Computed values

r2SCAN+rVV10 gives the reaction Ga-O + CH3OH → Ga-OCH3 + H-O of one molecule with one Ga-O bond in amorphous InGaZnO4 (at one 1.91 Å bond picked for a low transition state, with the attacked Ga bonded to 5 O, and the leaving O to 2 Ga and 1 In at angles of 104° and 105° to the bond, in the product) (remark: a learned potential made the glass; other bonds change too) a separation between the Ga under attack and the departing O of 2.64 Å, a separation between the Ga under attack and the incoming molecule's O of 2.10 Å, a separation of the migrating hydrogen from the molecule-derived oxygen of 1.52 Å and an O···H distance (leaving atom to transferred atom) of 1.00 Å.